bare wurtzite ZnO(10-10), surface Zn atom (bonded to 3 O, and to N of the adsorbate; 0.1 Å below the adsorbate-free surface's top heavy atom; one of 2 alike) beside the adsorbed product of the step Hf(NEtMe)4 → Hf(NEtMe)3* + NEtMe*, coverage 0.75 per nm² / r2SCAN+rVV10 (remark: the product may have lower forms) / shortest bond length Zn-O 1.94 Å / longest bond length Zn-O 2.03 Å / bond length Zn-N (to the adsorbate) 2.05 Å
bare a-InGaZnO₄, surface Zn atom (bonded to 3 O, and to I of the adsorbate; 0.9 Å below the adsorbate-free surface's top heavy atom; one of 3 alike) beside reacted SiH2I2 (split into H2ISi (on O) and I (on Zn)), θ = 0.86 nm⁻² / r2SCAN+rVV10 (remark: one small patch, and a learned potential made the glass; other products may be lower) / shortest bond length Zn-O 1.85 Å / longest bond length Zn-O 1.96 Å / bond length Zn-I (to the adsorbate) 2.78 Å